DFT results

We ran r²SCAN on Cr1 Mo5 Nb6 (Immm, orthorhombic) and found that its Bader volume averaged over Nb sites is 15.3 Å^3, its Bader volume averaged over Mo sites is 18.5 Å^3 and its Bader volume averaged over Cr sites is 14.5 Å^3.